{"compound": "bare Ru(0001) surface", "system": "reaction RuO4 → RuO3* + O* at a full inhibitor layer of iodoethane (bound by EtI → C2H4* + I* + ½ H2; 2.5 per nm²), less one molecule per cell,, 1.57 nm² of surface per supercell", "method": "rev-vdW-DF2//r²SCAN+rVV10", "remark": "not checked against measurements", "energy of the transition state with respect to the separated reactants [eV]": -4.81, "transition-state energy difference between the inhibited and uninhibited surfaces (inhibited − uninhibited, each at its best site) [eV]": -0.27}
{"compound": "bare Cu(111) surface", "system": "reaction CoCp2 → C10H9Co* + H* (by C-H scission; CoCp2 = bis(cyclopentadienyl)cobalt) at a full inhibitor layer of aniline (bound by aniline → C6H6N* + ½ H2; 5.4 per nm²), less one molecule per cell,, 1.48 nm² of surface per supercell", "method": "rev-vdW-DF2//r²SCAN+rVV10", "remark": "not checked against measurements; a higher saddle may lie on the way; an unconfirmed saddle", "energy of the transition state with respect to the separated reactants [eV]": 3.05, "activation barrier relative to the adsorbed state [eV]": 3.81, "transition-state energy difference between the inhibited and uninhibited surfaces (inhibited − uninhibited, each at its best site) [eV]": 3.05}
{"compound": "OH-terminated amorphous HfO2 (6.7 OH nm⁻²)", "system": "reaction [C5H7O2]* + HfCp2Cl2 → Cl* + [C5H7O2]Hf(C5H5)2Cl* (HfCp2Cl2 = dichlorobis(cyclopentadienyl)hafnium) at a full inhibitor layer of acetylacetone (enol) (bound by Hacac + OH* → C5H7O2* + H2O; 3.3 per nm²), less one molecule per cell,, 1.19 nm² of surface per supercell", "method": "optB88-vdW//r²SCAN+rVV10", "remark": "not checked against measurements; one patch of a glass that a learned potential made", "energy of the transition state with respect to the separated reactants [eV]": 0.28, "activation barrier relative to the adsorbed state [eV]": 1.12, "ΔE_rxn (separated reactants → adsorbed products) [eV]": -0.19}
{"compound": "OSG (SiCOH) with two methyl groups per three Si atoms (modeled as Si27C18O45H54)", "system": "reaction Si-O + H2O → Si-OH + H-O of one molecule with one Si-O bond, for one representative 1.61 Å Si–O bond, attacked Si coordinated by 4 O, leaving O by 2 Si, Si–O–Si angle 145°", "method": "PBE0-D3(BJ) on r²SCAN+rVV10 geometries", "remark": "barely checked against measurements; the glass is a bond-switching model; probably about 0.2 eV too low, to judge by coupled cluster on molecules", "transition-state energy relative to the gas-phase molecule and pristine glass [eV]": 1.42, "reaction barrier measured from the molecule's most stable state beside the bond [eV]": 1.85}
{"compound": "amorphous Si3N4", "system": "reaction Si-N + NH3 → Si-NH2 + H-N of one molecule with one Si-N bond, mean over 3 typical bonds", "method": "r²SCAN+rVV10", "remark": "barely checked against measurements; a learned potential made the glass; probably about 0.2 eV too low, to judge by coupled cluster on molecules; many such bonds gave no path; at some sites the attacked bond doesn't fully break; at some sites a higher saddle may lie on the way", "transition-state energy relative to the gas-phase molecule and pristine glass [eV]": 2.69}
{"compound": "bare W(110)", "system": "reaction MoO2Cl2 → MoO2Cl* + Cl* at a full inhibitor layer of 3-hexyne (bound by hexyne → C6H9* + ½ H2; 3.4 per nm²), 1.48 nm² cell", "method": "r²SCAN+rVV10", "remark": "not checked against measurements; the top may be a constrained point on the way into the layer", "energy of the transition state with respect to the separated reactants [eV]": -0.14}
{"compound": "OH-terminated amorphous SiO2 (4.1 OH nm⁻²)", "system": "reaction O-H* + Ru(tmm)(CO)3 → O-Ru(CO)3(tmm·H)* (Ru(tmm)(CO)3 = tricarbonyl(trimethylenemethane)ruthenium) at a full inhibitor layer of CF3COOH (bound by CF3COOH + OH* → C2O2F3* + H2O; 3.4 per nm²), 1.45 nm² of surface per supercell", "method": "r²SCAN+rVV10", "remark": "not checked against measurements; a higher saddle may lie on the way; from a constrained structure, not a true saddle; one patch of a glass that a learned potential made; the slab has a lower form", "energy of the transition state with respect to the separated reactants [eV]": 1.21, "activation barrier relative to the adsorbed state [eV]": 1.85, "transition-state energy difference between the inhibited and uninhibited surfaces (inhibited − uninhibited, each at its best site) [eV]": 1.04}
{"compound": "Al2O3 (amorphous)", "system": "reaction Al-O + CH3OH → Al-OCH3 + H-O of one molecule with one Al-O bond, averaged over 2 representative bonds", "method": "r²SCAN on r²SCAN+rVV10 geometries", "remark": "barely checked against measurements; a learned potential made the glass; probably about 0.2 eV too low, to judge by coupled cluster on molecules; the search is unsure in glasses with a metal; many such bonds gave no path; the molecule may have easier ways to react; at some sites the attacked bond doesn't fully break; a higher saddle may lie on the way; at some sites it includes a lasting rearrangement of the glass", "transition-state energy relative to the gas-phase molecule and pristine glass [eV]": 5.17}
{"compound": "bare TiN(100)", "system": "reaction RuCp2 → C10H9Ru* + H* (by C-H scission, with the H going to the surface's N; RuCp2 = bis(cyclopentadienyl)ruthenium) at a full inhibitor layer of trimethoxy(propyl)silane (bound by Si(nPr)(OMe)3 → SiC5H13O2* + CH3O*; 1.7 per nm²), 1.78 nm² cell", "method": "rev-vdW-DF2//r²SCAN+rVV10", "remark": "not checked against measurements", "energy of the transition state with respect to the separated reactants [eV]": 1.72, "activation barrier relative to the adsorbed state [eV]": 2.09, "transition-state energy difference between the inhibited and uninhibited surfaces (inhibited − uninhibited, each at its best site) [eV]": 1.30, "ΔE_rxn (separated reactants → adsorbed products) [eV]": 1.53}
{"compound": "bare Mo(110)", "system": "reaction Mo(C6H6)2 → C12H11Mo* + H* (by C-H scission) at a full inhibitor layer of bis(dimethylamino)dimethylsilane (bound by SiMe2(NMe2)2 → SiC6H17N2* + ½ H2; 2.0 per nm²), 1.54 nm² cell", "method": "r²SCAN+rVV10", "remark": "not checked against measurements; a structure isn't fully relaxed; an unconfirmed saddle; the inhibitors move aside, over an unknown barrier", "energy of the transition state with respect to the separated reactants [eV]": 1.20, "transition-state energy difference between the inhibited and uninhibited surfaces (inhibited − uninhibited, each at its best site) [eV]": 4.55}
{"compound": "hydroxylated m-ZrO2(-111) with 4.5 bridging OH/nm²", "system": "reaction [C2H3O2]* + MoCl5 → Cl* + [C2H3O2]MoCl4* at a full inhibitor layer of acetic acid (bound by AcOH + OH* → C2H3O2* + H2O; 4.5 per nm²), 1.33 nm² of surface per supercell", "method": "HSE06-D3(BJ)//r²SCAN+rVV10", "remark": "not checked against measurements; an unconfirmed saddle; other bonds change too", "energy of the transition state with respect to the separated reactants [eV]": -0.21, "activation barrier relative to the adsorbed state [eV]": 0.67}
{"compound": "OH-terminated amorphous Ta2O5 (4.7 OH nm⁻²)", "system": "reaction [C6H6N]* + MoCl5 → Cl* + [C6H6N]MoCl4* at a full inhibitor layer of aniline (bound by aniline + OH* → C6H6N* + H2O; 3.9 per nm²), 1.27 nm² of surface per supercell", "method": "HSE06-D3(BJ)//r²SCAN+rVV10", "remark": "not checked against measurements; from a constrained structure, not a true saddle; one patch of a glass that a learned potential made; the slab has a lower form; the top may be a constrained point on the way into the layer", "energy of the transition state with respect to the separated reactants [eV]": -0.47}
{"compound": "silicon (100) surface, 2×1 dimer reconstruction, with one hydrogen atom on each dimer atom", "system": "reaction [C4H9O3P]H* + Hf(NMe2)4 → [C4H9O3P]Hf(NMe2)3* + HNMe2 (Hf(NMe2)4 = tetrakis(dimethylamido)hafnium) at a full inhibitor layer of butylphosphonic acid (bound by BuPO3H2 + H* → PC4H10O3* + H2; 5.1 per nm²), 1.18 nm² of surface per supercell", "method": "HSE06-D3(BJ)//r²SCAN+rVV10", "remark": "not checked against measurements; from a constrained structure, not a true saddle", "energy of the transition state with respect to the separated reactants [eV]": 3.89, "activation barrier relative to the adsorbed state [eV]": 4.55}
{"compound": "BPSG with an atomic ratio B:P:Si = 3:2:14 (modeled as Si28B6P4O75)", "system": "reaction P=O + HF → P(F)-OH of one molecule with one P=O bond, for one 1.45 Å P=O bond chosen for a low-energy transition state, attacked P bonded to 4 O, double-bonded O to 1 P", "method": "r²SCAN+rVV10", "remark": "barely checked against measurements; the glass is a bond-switching model; other bonds change too; probably about 0.2 eV too low, to judge by coupled cluster on molecules; the highest of 2 saddles; a higher saddle may lie on the way", "transition-state energy relative to the gas-phase molecule and pristine glass [eV]": 0.07, "reaction barrier measured from the molecule's most stable state beside the bond [eV]": 0.78}
{"compound": "amorphous SiN:H containing 20 at.% hydrogen (modeled as Si44N62H26)", "system": "reaction Si-H + CH3OH → Si-OCH3 + H2 of one molecule with one Si-H bond, r(Si–H) = 1.47 Å, one bond selected for low E_TS, attacked Si CN = 1 (H) + 3 (N), leaving H CN = 1 (Si)", "method": "r²SCAN on r²SCAN+rVV10 geometries", "remark": "barely checked against measurements; the glass is a bond-switching model; probably about 0.2 eV too low, to judge by coupled cluster on molecules", "transition-state energy relative to the gas-phase molecule and pristine glass [eV]": 1.39, "reaction barrier measured from the molecule's most stable state beside the bond [eV]": 1.95}
{"compound": "hydrogenated amorphous carbon (a-C:H) with 36% H (modelled as C96H54)", "system": "reaction C=C + H2O → C(OH)-CH of one molecule with one C=C bond, lowest found in a search over such bonds", "method": "r²SCAN+rVV10", "remark": "barely checked against measurements; the glass is a bond-switching model; probably about 0.2 eV too low, to judge by coupled cluster on molecules", "transition-state energy relative to the gas-phase molecule and pristine glass [eV]": 1.39}